Calculated properties

Calculations on orthorhombic Ir5Nb2Ni (Amm2) with r2SCAN yield a field gradient Vzz (Ni) of 0.34 ×10²¹ V/m², a field gradient's asymmetry (Ni) of 0.52, a quadrupole coupling size (Ni) of 1.35 MHz and a highest NQR line (Ni) of 0.702 MHz.
Calculations on tetragonal Bi3InPd12 (P4/mmm) with r2SCAN yield a field gradient Vzz (In) of 0.07 ×10²¹ V/m², a field gradient's asymmetry (In) of 0.00, a quadrupole coupling size (In) of 1.38 MHz and a highest NQR line (In) of 0.230 MHz.
Calculations on hexagonal BaH9Re (P63/mmc) with r2SCAN yield a field gradient Vzz (Ba) of -3.04 ×10²¹ V/m², a field gradient's asymmetry (Ba) of 0.00, a quadrupole coupling size (Ba) of 17.4 MHz, a highest NQR line (Ba) of 8.68 MHz, a field gradient Vzz (Re) of 3.62 ×10²¹ V/m² and a field gradient's asymmetry (Re) of 0.00.
With r2SCAN+rVV10, we obtain for tetragonal ordered AgI0.25Br0.75 (I-42m) a field gradient Vzz (Ag) of 0.23 ×10²¹ V/m², a field gradient's asymmetry (Ag) of 0.74, a field gradient Vzz (I) of 0.59 ×10²¹ V/m², a field gradient's asymmetry (I) of 0.00, a quadrupole coupling size (I) of 9.83 MHz and a highest NQR line (I) of 2.95 MHz.